Computed values

| Formula | Space group | Method | Average distance from the Fe site to its 6 nearest neighbors [angstrom] |
|---|---|---|---|
| Sc$_{4}$FeSeS$_{2}$ | P2/m, monoclinic | DFT-r2SCAN | 2.551 |
| Na2ScFeO4 | P2/m | DFT-r2SCAN | 2.078 |